DFT results

## pristine TiN(100), tricarbonyl(cycloheptatriene)molybdenum adsorbed on a full inhibitor layer of bis(dimethylamino)dimethylsilane (bound by SiMe2(NMe2)2 → SiC4H12N* + C2H6N*; 1.1 per nm²), less one molecule per cell,, 1.78 nm² cell
transition-state theory on r2SCAN+rVV10 results
remark: not checked against measurements; with estimated vibrations
molecular desorption activation energy from the local Arrhenius slope at 250 °C: 2.20 eV
log10 of the prefactor of molecular desorption in s⁻¹ at 250 °C: 20.2
base-10 logarithm of the rate constant for desorption of the intact molecule in s⁻¹ at 150 °C: -6.0
base-10 logarithm of the rate constant for desorption of the intact molecule in s⁻¹ at 250 °C: -0.9
base-10 logarithm of the rate constant for desorption of the intact molecule in s⁻¹ at 350 °C: 2.4

## aminated monoclinic HfO2(001), with 3.8 bridging NH2 and 3.8 bridging OH per nm², reaction O-H* + Ru(tmm)(CO)3 → O-Ru(CO)3(tmm·H)* (Ru(tmm)(CO)3 = tricarbonyl(trimethylenemethane)ruthenium), 1.06 nm² cell
optB88-vdW//r2SCAN+rVV10 results
remark: r2SCAN+rVV10 missed its lab check on barriers; a lower path may exist; crowded by its periodic images; the slab has a lower form
ΔE‡ relative to the separated reactants: 1.77 eV

## bare Cu(111), reaction [C4H9S]* + AlHMe2 → Me* + [C4H9S]AlHMe (AlHMe2 = hydridodimethylaluminium) at a full inhibitor layer of butanethiol (bound by BuSH → C4H9S* + ½ H2; 6.1 per nm²), 1.48 nm² cell, gas at 10 Pa
transition-state theory on optB88-vdW//r2SCAN+rVV10 results
remark: not checked against measurements; from a constrained structure, not a true saddle; the top may be a constrained point on the way into the layer; with estimated vibrations
log10 of the site-normalized net reaction rate in s⁻¹ at 150 °C, with competing channels neglected: -21.1
log10 of the site-normalized net reaction rate in s⁻¹ at 250 °C, with competing channels neglected: -16.9
log10 of the site-normalized net reaction rate in s⁻¹ at 350 °C, with competing channels neglected: -14.0

## W (110), bare, bis(ethylbenzene)molybdenum adsorbed on a full inhibitor layer of aniline (bound by aniline → C6H6N* + ½ H2; 2.7 per nm²), less one molecule per cell,, 1.48 nm² cell
transition-state theory on r2SCAN+rVV10 results
remark: not checked against measurements; a structure isn't fully relaxed; crowded by its periodic images; with estimated vibrations
molecular desorption activation energy from the local Arrhenius slope at 250 °C: 0.95 eV
log10 of the prefactor of molecular desorption in s⁻¹ at 250 °C: 18.4
base-10 logarithm of the rate constant for desorption of the intact molecule in s⁻¹ at 150 °C: 7.1
base-10 logarithm of the rate constant for desorption of the intact molecule in s⁻¹ at 250 °C: 9.3
base-10 logarithm of the rate constant for desorption of the intact molecule in s⁻¹ at 350 °C: 10.8

## Ru (0001), bare, HfCl4 adsorbed on a full inhibitor layer of butyltrihydroxysilane (bound by Si(nBu)(OH)3 → SiC4H11O3* + ½ H2; 5.1 per nm²), less one molecule per cell,, 1.57 nm² cell, gas at 10 Pa
transition-state theory on rev-vdW-DF2//r2SCAN+rVV10 results
remark: not checked against measurements; it binds more strongly between the inhibitors; the reference layer relaxed to a lower form; with estimated vibrations
base-10 logarithm of the equilibrium fractional coverage of the intact adsorbate at 250 °C, without reactions: -10.1

## model of the native oxide film on cobalt, wurtzite CoO(0001) with bridging OH at a surface density of 5.7 nm⁻², reaction C2H5O* → C2H4O + H* at a full inhibitor layer of ethanol (bound by EtOH + OH* → C2H5O* + H2O; 5.7 per nm²), 1.40 nm² cell
transition-state theory on rev-vdW-DF2//r2SCAN+rVV10 results
remark: r2SCAN+rVV10 missed its lab check on layers' densities and losses; an unconfirmed saddle; the saddle may be that of another motion; this method nearly closes the oxide's gap; with estimated vibrations
Arrhenius activation energy in the forward direction at 250 °C: 1.07 eV
log10 of the forward rate constant in s⁻¹ at 250 °C: 3.2
log10 of the rate constant of the reverse reaction in s⁻¹ at 250 °C: 10.2

## a-SiO2 with a surface OH coverage of 4.1 per nm², reaction O-H* + MoCl5 → O-MoCl4* + HCl at a full inhibitor layer of phenol (bound by phenol + OH* → C6H5O* + H2O; 4.1 per nm²), less one molecule per cell,, 1.45 nm² cell
optB88-vdW//r2SCAN+rVV10 results
remark: not checked against measurements; one patch of a glass that a learned potential made; the slab has a lower form
ΔE‡ relative to the separated reactants: 1.47 eV
ΔE‡ (from the adsorbed state): 2.34 eV
change in transition-state energy on inhibition, inhibited minus uninhibited, most favourable site on each surface: 2.09 eV
adsorbed-product state energy with respect to the isolated reactants: 1.16 eV
net reaction energy with reactants and products at infinite separation: 0.96 eV

## amorphous Si3N4 with 4.3×10¹⁴ cm⁻² NH2 and 4.3×10¹⁴ cm⁻² NH, reaction [C2H3O2]* + MoCp2H2 → H* + [C2H3O2]MoH(C5H5)2 (MoCp2H2 = bis(cyclopentadienyl)dihydridomolybdenum) at a full inhibitor layer of acetic acid (bound by AcOH + NH2* → C2H3O2* + NH3; 4.3 per nm²), less one molecule per cell,, 1.16 nm² cell
HSE06-D3(BJ)//r2SCAN+rVV10 results
remark: not checked against measurements; a higher saddle may lie on the way; an unconfirmed saddle; its edge-sharing tetrahedra may be unusually reactive; one patch of a glass that a learned potential made; the slab has a lower form
ΔE‡ relative to the separated reactants: 2.21 eV
ΔE‡ (from the adsorbed state): 3.12 eV